Simulation summary

## Y$_3$LuAg$_2$O$_4$ (space group Amm2)
PBEsol results
ΔH$_f$: -2.48 eV per atom

## Ag$_2$CdSiTe$_4$ (space group I$\bar{4}$2m)
PET-MAD-S 1.6+D3(BJ) (machine-learned potential) results
ΔH$_f$: -0.19 eV per atom

## AgCu2AsTe4 (space group I-42m)
PET-OMat-S (machine-learned potential) results
ΔH$_f$: -0.04 eV per atom

## YScAg2 (space group P4/mmm)
LDA results
ΔH$_f$: -0.33 eV per atom

## MgIrAgIn (space group F$\bar{4}$3m)
LDA results
ΔH$_f$: -0.22 eV per atom

## Hg6ZnS2Se5 (space group R3m)
LDA results
remark: doubtful: it includes the strain energy of another functional's geometry
ΔH$_f$: -0.25 eV per atom

## Pb$_4$CdHgS$_4$Se$_2$ (space group P1)
PBEsol results
ΔH$_f$: -0.44 eV per atom

## LaPt$_4$Pd (space group P$\bar{6}$m2)
r²SCAN results
ΔH$_f$: -0.81 eV per atom

## Mn$_2$CoSn (space group F$\bar{4}$3m)
LDA results
ΔH$_f$: 0.10 eV per atom

## Zr3IrCuNiAl3 (space group P-6)
WC results
ΔH$_f$: -0.70 eV per atom

## CsRbThPbS$_4$ (space group P2/m)
LDA+SOC results
remark: doubtful: it includes the strain energy of another functional's geometry
ΔH$_f$: -1.47 eV per atom

## VTiSiGe$_3$ (space group C2)
PBEsol results
ΔH$_f$: -0.42 eV per atom

## Ge$_2$P$_2$Te$_5$ (space group P$\bar{3}$m1)
LDA results
ΔH$_f$: 0.06 eV per atom

## V$_4$ZrS$_5$Se$_5$ (space group P3m1)
MS-PBEl results
remark: doubtful: it includes the strain energy of another functional's geometry
ΔH$_f$: -0.84 eV per atom

## LaYSeP (space group R3m)
PET-MAD-S 1.6 (machine-learned potential) results
ΔH$_f$: -2.07 eV per atom

## Zn$_2$Sn$_2$SbP$_3$ (space group C2)
r²SCAN results
ΔH$_f$: -0.20 eV per atom